DFT results

a-InGaZnO4 model prepared by cooling at 3 K/ps, Zn atom (bonded to 4 O; 2.32 Å from the defect) at interstitial H (charge -1; as a hydroxyl; nearest metals Zn at 2.3 Å, Zn at 2.6 Å, Zn at 2.6 Å, In at 2.7 Å and Zn at 2.9 Å) | HSE06 on r2SCAN geometries (remark: such values missed their lab check; a learned potential made the glass; metals trap two of the electrons, and in HSE06 such forms are almost never as stable as charge +1; includes a lasting rearrangement of the glass) | C_Q (e²qQ/h) of ⁶⁷Zn: 11.4 MHz